Calculated properties

r²SCAN+rVV10 gives initially bare monoclinic WO3(001), after replacing 3.7 O per nm² by 2 Br each (1.08 nm² cell) a Q_Bader (mean, before modification) of surface W that ends up bonded to 1 added Br of 3.12 e, an avg. Bader partial charge, surface W carrying 1 added Br, after modification of 3.01 e, a mean W–O back-bond length before modification, for back bonds that stay intact, surface W bonded to 1 of the added Br of 1.929 Å and an average length of the unbroken W–O back bonds after surface modification, for surface W atoms with 1 added Br attached of 1.906 Å. LDA predicts that a (111) superlattice composed of the perovskites BaTiO₃ and BaSnO₃ (repeat unit of 3 + 1 cation layers, cell fully relaxed in R3̄m, pseudocubic a, b, c from shortest to longest, fixed-cell monodomain response at 0 K) (remark: the same calculation in r2SCAN+rVV10 missed its lab check; functionals disagree on whether it's polar) has a mean out-of-plane relative permittivity over a field sweep of ±1 MV cm⁻¹ of 78.8, an out-of-plane ΔP at E = 1 MV/cm of 6.89 μC/cm2 and an energy stored per unit volume at 1 MV/cm along the layer normal of 3.39 J/cm³. ωB97M-V//ωB97X-D3(BJ) gives the gas-phase dissociation ScCl3(SMe2)⁻ → ScCl2(SMe2)⁻ (as loosely held pieces) + Cl (remark: not checked against measurements) a D(0 K) of 5.58 eV. r²SCAN+rVV10 predicts that the reaction F* + BF2* → BF3 (ligand's removal by a reducing agent's fragment; following BF3 → BF2* + F*; the grafted B is bonded to three Ta of the surface) on adsorbate-free Ta(110) (1.23 nm² slab cell) has a q_Bader of the reacting B atom at the TS of 1.38 e. r²SCAN predicts that Mg at the Σ9 (114)[1-10] symmetric tilt grain boundary in fcc Ir (0.8 solute atoms per nm²) (remark: this method missed its lab check; a lower structure may exist) has a most negative segregation energy among the sites, from the most stable site in bulk Ir (negative = attractive) of -0.73 eV. HSE06 on r²SCAN geometries predicts that a Zn atom (with a share of the trapped electrons; neighbours O at 2.07, 2.12 and 2.15 Å; nearest metal Ga at 2.34 Å; 3.4 Å from the defect) at interstitial H (charge -1; as a hydroxyl; nearest metals Ga at 2.3 Å, Zn at 2.5 Å, Ga at 2.5 Å, Ga at 2.8 Å and Zn at 3.0 Å) in non-crystalline In–Ga–Zn oxide with [In]:[Ga]:[Zn] = 1:1:2 (remark: such values missed their lab check; a learned potential made the glass; metals trap two of the electrons, and in HSE06 such forms are almost never as stable as charge +1; includes a lasting rearrangement of the glass; the sign means little, as η is near 1) has a ⁶⁷Zn C_Q of 28.8 MHz and a η (EFG) of 0.93. optB86b-vdW on r²SCAN geometries gives Bi migration by the vacancy mechanism in Ta2N (P-31m) (on Ta's site, paired with a vacancy of Ta) (remark: not checked against measurements; the host rearranges differently round the pair and the lone vacancy) an Eb(solute–vacancy), with Eb > 0 for attraction of 1.63 eV. RPBE gives substitutional Mg on the Co site at the coincidence-site interface of Si-terminated CoSi₂(111) and elemental Ru(0001) (1 solute per 0.86 nm², 7:13 surface unit cell match, twist angle 5.2°, Ru strain 2% and 2%) (remark: the same calculation in r2SCAN missed its lab check; an idealized interface, with no sites tried inside the Ru; the conductor would break within itself first) a Rice-Wang ΔW_sep per solute, solute retained on the cleaved CoSi₂ surface (< 0 embrittling) of -0.14 eV. PBE0-D3(BJ) on r²SCAN+rVV10 geometries predicts that one triplet O2 molecule in amorphous phase of ZrSiO₄ (at one cell's bottleneck, in a ring of 5 Zr, 4 Si and 9 O atoms, centred 2.01 Å from the nearest atom of the undisturbed glass, closest contact O to O 2.44 Å) (remark: not checked against measurements; a learned potential made the glass; bonds of the glass change; the search can miss sites where the gas takes an electron or reacts) has an activation energy for permeation, from the gas phase to the top of the easiest path through the glass of 1.22 eV and a diffusion barrier (highest point on the lowest-barrier path through the glass, relative to the lowest-energy site) of 1.03 eV. rev-vdW-DF2 gives NH adsorbed on N-precovered (9.9 nm⁻²) Si-terminated CoSi₂(111) (simulation cell of 1.12 nm² in the surface plane) (remark: this method missed its lab check on clean surfaces; the surface itself rearranges; the layer rearranges into a higher form than its reference, and a lower one may exist; may include a further rebuilding of the surface) a formation energy referenced to gas-phase NH₃ and H₂ of -0.52 eV and an adsorption energy penalty vs. the clean surface (positive = weaker binding) of -0.82 eV. G0W0@ωB97X-D3(BJ)//ωB97X-D3(BJ) gives gaseous RuBr3 (name: ruthenium tribromide) (remark: not checked against measurements) an IE of occupied level 19, numbered from the top with degenerate levels merged of 14.2 eV, an IE of occupied level 20, numbered from the top with degenerate levels merged of 24.2 eV and an IE of occupied level 21, numbered from the top with degenerate levels merged of 24.6 eV. rev-vdW-DF2 predicts that the reaction Al(C2H5)Br2* → Al(C2H5)Br* + Br* on Al-terminated D023-ZrAl3(110) (remark: this method missed its lab check) has a barrier height from the adsorbed reactant to the transition state of 0.03 eV and a transition-state energy relative to the gas-phase reactant of -2.07 eV. RPBE on r²SCAN geometries predicts that substitutional boron on an copper site in a-Cu₅₀Ta₅₀ (site-averaged) (remark: the same calculation in r2SCAN missed its lab check; a learned potential made the glass; only 1 site gave a value; sites were chosen for an easy hop of the host's atom) has an activation energy of the vacancy hop relative to that of Cu itself (difference in barriers minus vacancy binding) of -0.20 eV. r²SCAN predicts that cleavage along the (101̄0) plane of ZrB₂ (P6/mmm) (structure type: AlB₂, bulk layer spacing at the cut: 0.91 Å, terminations of the two faces: B/Zr) (remark: not checked against measurements; r2SCAN probably overstates the clean faces' magnetism) has an ideal work of separation to form two surfaces relaxed with (1×1) periodicity of 7.92 J m-2, a sum of the unrelaxed surface energies of the two cleavage faces (γ1 + γ2) of 9.04 J m-2, a maximum traction under rigid separation of 54.0 GPa, a crack opening at the maximum of the traction–separation curve of 0.6 Å and an ideal work of separation per severed bond (no relaxation) of 0.91 eV. HSE06 on r²SCAN geometries predicts that an In atom (bonded to 6 O; to 5 O without the defect; 3.38 Å from the defect) at an O vacancy with one H 3.6 Å away (charge -1; as H on metal; the missing O was bonded to 1 In and 2 Ga; the metals nearest to the vacant site are In at 1.5 Å, Ga at 1.7 Å, In at 2.5 Å, Ga at 3.0 Å and Ga at 3.3 Å) in indium gallium oxide (amorphous, 1 In per 2 Ga) (remark: such values missed their lab check, which had only other elements; a learned potential made the glass; metals trap two of the electrons, and in HSE06 such forms are almost never as stable as charge +1) has a QCC C_Q for In-115 of 161 MHz. rev-vdW-DF2 gives the reaction Rh(C2H4)2(Cp)* + O* → Rh(cyclo[CCHCHCHCH])(C2H4)2* + OH* on Rh(211) precovered with 7.9 O per nm² (simulation cell of 1.78 nm² in the surface plane) (remark: this method missed its lab check on clean surfaces' barriers; the layer rearranges into a higher form than its reference, and a lower one may exist; the clean surface's cell may differ in width) a change in apparent activation energy relative to the clean surface, both measured from the gas phase of 2.68 eV. RPBE on r²SCAN geometries gives In migration by the vacancy mechanism in ZrC (Fm-3m) (on C's site, paired with a vacancy of C, rich limits set by the pure elements or spontaneous vacancies, ignoring other compounds) (remark: the same calculation in r2SCAN missed its lab check; diffusion in real samples may be far faster) a Zr-rich activation energy for diffusion via equilibrium vacancies of 3.04 eV and a C-rich activation energy for diffusion via equilibrium vacancies of 3.92 eV. HSE06 on r²SCAN geometries predicts that an In atom (bonded to 6 O; 2.64 Å from the defect) at an O vacancy (charge 0; the missing O was bonded to 2 In and 1 Ga; nearest metals In at 1.6 Å, Ga at 1.7 Å, In at 2.6 Å, In at 3.3 Å and In at 3.6 Å) in amorphous In-Ga oxide (In:Ga = 2:1) (remark: such values missed their lab check, which had only other elements; a learned potential made the glass) has a QCC C_Q for In-115 of -334 MHz. HSE06 predicts that Ce on Dy's site in Dy2O3 (Ia-3) (on the 8a site with 6 O neighbours at a mean 2.28 Å) (remark: not checked against measurements) has a q_max (stable charge states) of 1 e. r²SCAN predicts that an O atom (of a hydroxyl; neighbours Ga at 1.87 Å (which has 5 O), Zn at 2.05 Å (4 O); H at 1.022 Å; 1.02 Å from the defect) at interstitial H (charge +1; as a hydroxyl; nearest metals Ga at 2.4 Å, Ga at 2.5 Å, Zn at 2.6 Å, Zn at 2.7 Å and Ga at 2.9 Å) in non-crystalline In–Ga–Zn oxide with [In]:[Ga]:[Zn] = 1:3:6 (remark: such values missed their lab check; a learned potential made the glass) has a C_Q(¹⁷O) of 5.07 MHz and a η (EFG) of 0.41. r²SCAN+rVV10//rev-vdW-DF2 predicts that the reaction CH3CH2I* → C2H5* + I* on Mo(110) precovered with 2.3 (Cp) per nm² (1.75 nm² cell) (remark: the same calculation in rev-vdW-DF2 missed its lab check on clean surfaces' barriers) has a barrier height from the adsorbed reactant to the transition state of 0.27 eV and a reverse Ea relative to isolated adsorbed products of 2.66 eV. HSE06 on r²SCAN geometries predicts that Fe interstitial in carbon-doped oxide (SiCOH) with CH3:Si = 2:3 (q = +1, mean over supercells) (remark: not checked against measurements; the glass is a bond-switching model) has an Em for migration 10 Å away from the lowest-energy site of 0.77 eV. r²SCAN gives an O atom (bonded to 2 Ga and 2 Zn; 3.47 Å from the defect) at interstitial H (charge -1; as H on metal; nearest metals Zn at 1.7 Å, Zn at 1.7 Å, Ga at 3.1 Å, Ga at 3.2 Å and Ga at 3.4 Å) in gallium zinc oxide (amorphous, 1 Ga per 1 Zn) (remark: such values missed their lab check; a learned potential made the glass; usually not the lowest form at this charge) a C_Q(¹⁷O) of -3.36 MHz and a η (EFG) of 0.38. transition-state theory on r²SCAN+rVV10 predicts that the ligand transfer O* + CF4 → O-CF3* + F*, which hands F to a top Ti atom (originally bonded to 5 O) on clean anatase TiO₂ (101) slab (lateral cell area of 1.55 nm²) (remark: not checked against measurements) has a log10 of the rate in s⁻¹ at which a free site reacts over the barrier with the gas at 1 Torr, 150 °C of -22.6, a log10 of the rate in s⁻¹ at which a free site reacts over the barrier with the gas at 1 Torr, 250 °C of -17.8, a log10 of the rate in s⁻¹ at which a free site reacts over the barrier with the gas at 1 Torr, 350 °C of -14.5, a base-10 logarithm of the forward rate constant in s⁻¹ at 150 °C, with the adsorbed state as the initial state of -15.7, a base-10 logarithm of the forward rate constant in s⁻¹ at 250 °C, with the adsorbed state as the initial state of -10.4 and a base-10 logarithm of the forward rate constant in s⁻¹ at 350 °C, with the adsorbed state as the initial state of -6.7.